Computed values

carbon at the coincidence-site-lattice interface between copper (111) and tantalum-terminated rock-salt TaN(111), one impurity atom per 0.72 nm², near-coincidence match of 13:9 surface cells, in-plane rotation 13.9°, misfit accommodated by straining TaN -2.3% and -2.3% by DFT (PBEsol) (remark: the same calculation in r2SCAN missed its lab check; an idealized interface, with no sites tried inside the TaN; the partner has distorted; the conductor would break within itself first) => Rice-Wang ΔW$_{sep}$ per solute, solute retained on the cleaved Cu surface (< 0 embrittling) 1.68 eV
Al-site Mn at the symmetric tilt grain boundary with (101) boundary plane and [010] tilt axis in θ-CuAl$_2$, one impurity atom per 0.92 nm² by RPBE (remark: not checked against measurements; a lower structure of the clean boundary exists) => Rice-Wang ΔW$_{sep}$ per solute, most favorable free-surface site on either side of the fracture (< 0 embrittling) 0.12 eV
interstitial F at the coincidence interface of RuAl(110) with Si-terminated 3C-SiC(111), one solute atom per 1.64 nm², matched at 13:20 surface cells, rotated by 16.1°, SiC strained by 0.8% and -1.3% by RPBE (remark: the same calculation in r2SCAN missed its lab check; an idealized interface, with no sites tried inside the SiC) => Rice-Wang embrittlement energy per solute atom, signed negative for embrittlers and positive for cohesion enhancers, solute ending up on the RuAl fracture surface -1.49 eV
interstitial B at the Σ9 (221)[1-10] symmetric tilt grain boundary in fluorite CoSi2, one impurity atom per 1.27 nm² by RPBE (remark: not checked against measurements) => Rice-Wang embrittlement energy per solute atom, signed negative for embrittlers and positive for cohesion enhancers, solute not redistributed after cleavage -0.07 eV
Al substituting for Si at the coincidence interface of Si-terminated CoSi2(111) with β-Si3N4(0001), one solute atom per 0.49 nm², matched at 4:1 surface cells, rotated by 0°, Si3N4 strained by -1.2% and -1.2% by RPBE (remark: the same calculation in r2SCAN missed its lab check; an idealized interface, with no sites tried inside the Si3N4; the fracture surfaces are metastable; includes a transfer of charge that parted faces wouldn't have) => Rice-Wang embrittlement energy per solute atom, signed negative for embrittlers and positive for cohesion enhancers, solute ending up on the Si$_3$N$_4$ fracture surface 1.30 eV
Cl segregant at the N-terminated Ir(111)/TiN(111) coincidence interface, one impurity atom per 1.02 nm², near-coincidence match of 16:13 surface cells, in-plane rotation 13.9°, misfit accommodated by straining TiN 0.8% and 0.8% by DFT (PBEsol) (remark: the same calculation in r2SCAN missed its lab check; an idealized interface, with no sites tried inside the TiN) => Rice-Wang ΔW$_{sep}$ per solute, solute retained on the cleaved Ir surface (< 0 embrittling) -2.51 eV
Mg substituting for Al at the Σ5 (310)[001] symmetric tilt grain boundary in NiAl with the CsCl structure, one impurity atom per 0.78 nm² by DFT (PBEsol) (remark: not checked against measurements) => Rice-Wang ΔW$_{sep}$ per solute, most favorable free-surface site on either side of the fracture (< 0 embrittling) -0.65 eV
fcc Ir Σ3(112)[1$\bar{1}$0] symmetrical tilt grain boundary with Si solute, one impurity atom per 0.72 nm² by DFT (PBEsol) (remark: only its sign in r2SCAN was checked against measurements) => Rice-Wang ΔW$_{sep}$ per solute, most favorable free-surface site on either side of the fracture (< 0 embrittling) -1.28 eV
interstitial N at the metastable form of the coincidence interface of Al3Sc(111) with N-terminated wurtzite AlN(000-1), one impurity atom per 1.16 nm², near-coincidence match of 4:13 surface cells, in-plane rotation 13.9°, misfit accommodated by straining AlN 3.2% and 3.2% by r2SCAN meta-GGA (remark: this method missed its lab check; an idealized interface, with no sites tried inside the AlN; the clean interface may be only metastable; the fracture surfaces are metastable; the conductor would break within itself first; includes a transfer of charge that parted faces wouldn't have) => Rice-Wang embrittlement energy per solute atom, signed negative for embrittlers and positive for cohesion enhancers, solute ending up on the AlN fracture surface 2.36 eV, change in interfacial work of separation ΔW$_{sep}$ per area, solute on the AlN side after fracture 0.33 J/m²
F at the coincidence interface of Mo(110) with Si-terminated 3C-SiC(111), one solute atom per 0.84 nm², matched at 6:5 surface cells, rotated by 19.5°, SiC strained by 2.3% and 0.2% by DFT (PBEsol) (remark: the same calculation in r2SCAN missed its lab check; an idealized interface, with no sites tried inside the SiC) => Rice-Wang ΔW$_{sep}$ per solute, solute retained on the cleaved Mo surface (< 0 embrittling) -3.55 eV
Th at the coincidence interface of Ir(111) with two sheets of graphene, one solute atom per 0.83 nm², matched at 13:16 surface cells, rotated by 13.9°, graphene strained by -0.5% and -0.5% by RPBE+D4 (remark: the same calculation in r2SCAN missed its lab check; an idealized interface, with no sites tried inside the graphene) => per-solute change in Griffith work of fracture with the solute retained on the graphene surface (Rice-Wang theory, negative if embrittling) 8.30 eV
C at the Cu(111)/bcc Ta(110) coincidence interface, one solute per 0.78 nm² of interface, lattice-matched at 14:10 surface cells with a 10.2° twist, mismatch strain of 3.1% and -2.7% taken up by Ta by RPBE (remark: the same calculation in r2SCAN missed its lab check; an idealized interface, with no sites tried inside the Ta; the conductor would break within itself first) => Rice-Wang ΔW$_{sep}$ per solute, solute retained on the cleaved Cu surface (< 0 embrittling) 3.12 eV
F segregated at the Σ5 (210)[001] symmetric tilt grain boundary in fcc Rh, one impurity atom per 0.81 nm² by RPBE (remark: only its sign in r2SCAN was checked against measurements) => Rice-Wang embrittlement energy per solute atom, signed negative for embrittlers and positive for cohesion enhancers, solute not redistributed after cleavage -2.85 eV
H at the coincidence interface of Ir(111) with β-Si3N4(0001), one solute atom per 1.60 nm², matched at 25:3 surface cells, rotated by 30°, Si3N4 strained by 3.2% and 3.2% by RPBE (remark: the same calculation in r2SCAN missed its lab check; an idealized interface, with no sites tried inside the Si3N4; includes a transfer of charge that parted faces wouldn't have) => Rice-Wang embrittlement energy per solute atom, signed negative for embrittlers and positive for cohesion enhancers, solute ending up on the Si$_3$N$_4$ fracture surface -0.58 eV
Cl substituting for Al at the Σ5 (310)[001] symmetric tilt grain boundary in RuAl with the CsCl structure, one impurity atom per 0.84 nm² by RPBE (remark: not checked against measurements) => Rice-Wang ΔW$_{sep}$ per solute, most favorable free-surface site on either side of the fracture (< 0 embrittling) -2.91 eV
S substituting for Al at the coincidence interface of NiAl(110) with two sheets of graphene, one solute per 1.04 nm² of interface, 9:20 surface-cell match, rotation angle 30°, graphene under 0.8% and -1.2% in-plane strain by RPBE+D4 (remark: the same calculation in r2SCAN missed its lab check; an idealized interface, with no sites tried inside the graphene) => Rice-Wang embrittlement energy per solute atom, signed negative for embrittlers and positive for cohesion enhancers, solute ending up on the NiAl fracture surface -0.01 eV
hcp Ti (10$\bar{1}$1)[1$\bar{2}$10] symmetric tilt grain boundary containing O, one impurity atom per 0.78 nm² by DFT (PBEsol) (remark: only its sign in r2SCAN was checked against measurements; the host has moments that may be an artifact) => Rice-Wang embrittlement energy per solute atom, signed negative for embrittlers and positive for cohesion enhancers, solute not redistributed after cleavage -0.25 eV
O at the coincidence interface of Cu(111) with two sheets of graphene, one solute atom per 0.66 nm², matched at 12:13 surface cells, rotated by 16.1°, graphene strained by -1.5% and -1.5% by r2SCAN+rVV10 (remark: the same calculation in r2SCAN missed its lab check; an idealized interface, with no sites tried inside the graphene) => per-solute change in Griffith work of fracture with the solute retained on the graphene surface (Rice-Wang theory, negative if embrittling) 2.88 eV, change in the work of separation per area (solute on the graphene fracture surface) 0.70 J/m²
Al segregant at the N-terminated Cu(111)/TiN(111) coincidence interface, one impurity atom per 0.66 nm², near-coincidence match of 4:3 surface cells, in-plane rotation 30°, misfit accommodated by straining TiN -2.4% and -2.4% by r2SCAN meta-GGA (remark: this method missed its lab check; an idealized interface, with no sites tried inside the TiN; may not be fully relaxed) => Rice-Wang embrittlement energy per solute atom, signed negative for embrittlers and positive for cohesion enhancers, solute ending up on the TiN fracture surface -0.89 eV, change in interfacial work of separation ΔW$_{sep}$ per area, solute on the TiN side after fracture -0.21 J/m²
Al at the (11-21)[1-100] symmetric tilt grain boundary in hcp Ru, one solute atom per 0.84 nm² by DFT (PBEsol) (remark: only its sign in r2SCAN was checked against measurements) => Rice-Wang ΔW$_{sep}$ per solute, most favorable free-surface site on either side of the fracture (< 0 embrittling) -0.97 eV
molybdenum at the coincidence-lattice interface between Ru(0001) and the O-terminated (0001) face of α-quartz SiO$_2$, one impurity atom per 0.82 nm², near-coincidence match of 13:4 surface cells, in-plane rotation 13.9°, misfit accommodated by straining SiO$_2$ -0.9% and -0.9% by DFT (PBEsol) (remark: the same calculation in r2SCAN missed its lab check; an idealized interface, with no sites tried inside the SiO2; the fracture surfaces are metastable; the bare oxygen-rich face may have a lower form) => Rice-Wang ΔW$_{sep}$ per solute, solute retained on the cleaved Ru surface (< 0 embrittling) 0.83 eV
Re at the Σ13 (510)[001] symmetric tilt grain boundary in bcc Mo, one solute atom per 0.76 nm² by r2SCAN meta-GGA (remark: only its sign was checked against measurements) => Rice-Wang embrittlement energy per solute atom, signed negative for embrittlers and positive for cohesion enhancers, solute not redistributed after cleavage 0.23 eV, solute-induced change in work of separation, without solute migration to a more stable surface site 0.05 J/m²
P at the Ru/TiN coincidence phase boundary, (0001) plane of Ru against the Ti-terminated (111) plane of TiN, one impurity atom per 1.01 nm², near-coincidence match of 16:13 surface cells, in-plane rotation 13.9°, misfit accommodated by straining TiN 0.3% and 0.3% by r2SCAN meta-GGA (remark: this method missed its lab check; an idealized interface, with no sites tried inside the TiN; the conductor would break within itself first) => Rice-Wang embrittlement energy per solute atom, signed negative for embrittlers and positive for cohesion enhancers, solute ending up on the TiN fracture surface -1.17 eV, change in interfacial work of separation ΔW$_{sep}$ per area, solute on the TiN side after fracture -0.18 J/m²
interfacial B at coincident Ru(0001)/3C-SiC(111) (Si-terminated), one impurity atom per 0.76 nm², near-coincidence match of 4:3 surface cells, in-plane rotation 30°, misfit accommodated by straining SiC 1.4% and 1.4% by DFT (PBEsol) (remark: the same calculation in r2SCAN missed its lab check; an idealized interface, with no sites tried inside the SiC; a lower, rearranged form isn't counted) => Rice-Wang ΔW$_{sep}$ per solute, solute retained on the cleaved Ru surface (< 0 embrittling) 0.42 eV
In at the fcc Cu Σ9 (221)[1$\bar{1}$0] symmetric tilt GB, one impurity atom per 0.77 nm² by r2SCAN meta-GGA (remark: only its sign was checked against measurements) => Rice-Wang ΔW$_{sep}$ per solute, most favorable free-surface site on either side of the fracture (< 0 embrittling) -0.95 eV, segregation-induced change in ideal work of fracture per unit area, solute at its most stable site on either fracture surface -0.20 J/m²
Sb segregant at the coincidence interface between Cu(111) and β-Si$_3$N$_4$(0001), one impurity atom per 0.50 nm², near-coincidence match of 9:1 surface cells, in-plane rotation 0°, misfit accommodated by straining Si$_3$N$_4$ -0.3% and -0.3% by RPBE (remark: the same calculation in r2SCAN missed its lab check; an idealized interface, with no sites tried inside the Si3N4; the conductor would break within itself first; the fracture surfaces are metastable) => Rice-Wang ΔW$_{sep}$ per solute, solute retained on the cleaved Cu surface (< 0 embrittling) -1.14 eV
Al$_3$Sc(111)/SiO$_2$(0001) coincidence interface (α-quartz, O-terminated), Si on Al site, one impurity atom per 0.87 nm², near-coincidence match of 3:4 surface cells, in-plane rotation 30°, misfit accommodated by straining SiO$_2$ 1.7% and 1.7% by r2SCAN meta-GGA (remark: this method missed its lab check; an idealized interface, with no sites tried inside the SiO2; the partner has distorted; a lower structure may exist; the conductor would break within itself first; the fracture surfaces are metastable; the bare oxygen-rich face may have a lower form) => Rice-Wang embrittlement energy per solute atom, signed negative for embrittlers and positive for cohesion enhancers, solute ending up on the Al$_3$Sc fracture surface 0.10 eV, change in interfacial work of separation ΔW$_{sep}$ per area, solute on the Al$_3$Sc side after fracture 0.02 J/m²
interstitial N at the coincidence interface of Al3Sc(111) with Ta-terminated WC-type TaN(0001), one solute atom per 0.87 nm², matched at 1:4 surface cells, rotated by 0°, TaN strained by -1.6% and -1.6% by r2SCAN meta-GGA (remark: this method missed its lab check; an idealized interface, with no sites tried inside the TaN; the host has moments that may be an artifact; the conductor would break within itself first) => Rice-Wang embrittlement energy per solute atom, signed negative for embrittlers and positive for cohesion enhancers, solute ending up on the TaN fracture surface -1.77 eV, change in interfacial work of separation ΔW$_{sep}$ per area, solute on the TaN side after fracture -0.33 J/m²
S substituting for Si at the coincidence interface of C54 TiSi2(001) with Ta-terminated WC-type TaN(0001), one solute atom per 1.38 nm², matched at 7:19 surface cells, rotated by 4.2°, TaN strained by -1.2% and -1.8%, with a the shortest axis and c the longest by DFT (PBEsol) (remark: the same calculation in r2SCAN missed its lab check; an idealized interface, with no sites tried inside the TaN; the conductor would break within itself first) => Rice-Wang embrittlement energy per solute atom, signed negative for embrittlers and positive for cohesion enhancers, solute ending up on the TiSi$_2$ fracture surface 0.04 eV
interstitial F at the tetragonal MoSi$_2$(110)/Si-terminated 3C-SiC(111) coincidence interface, one impurity atom per 0.71 nm², near-coincidence match of 4:9 surface cells, in-plane rotation 0.1°, misfit accommodated by straining SiC -2% and -2.3% by DFT (PBEsol) (remark: the same calculation in r2SCAN missed its lab check; an idealized interface, with no sites tried inside the SiC) => Rice-Wang embrittlement energy per solute atom, signed negative for embrittlers and positive for cohesion enhancers, solute ending up on the MoSi$_2$ fracture surface -1.72 eV
B at the coincidence interface of Rh(111) with TiN(001), one solute atom per 1.00 nm², matched at 16:11 surface cells, rotated by 4.3°, TiN strained by 2.4% and -0.8% by r2SCAN meta-GGA (remark: this method missed its lab check; an idealized interface, with no sites tried inside the TiN; the host has moments that may be an artifact) => Rice-Wang embrittlement energy per solute atom, signed negative for embrittlers and positive for cohesion enhancers, solute ending up on the TiN fracture surface 2.92 eV, change in interfacial work of separation ΔW$_{sep}$ per area, solute on the TiN side after fracture 0.47 J/m²
interstitial H at the coincidence interface of Al3Sc(111) with two sheets of graphene, one solute atom per 0.87 nm², matched at 3:16 surface cells, rotated by 30°, graphene strained by 1.8% and 1.8% by RPBE+D4 (remark: the same calculation in r2SCAN missed its lab check; an idealized interface, with no sites tried inside the graphene) => Rice-Wang embrittlement energy per solute atom, signed negative for embrittlers and positive for cohesion enhancers, solute ending up on the Al$_3$Sc fracture surface 0.00 eV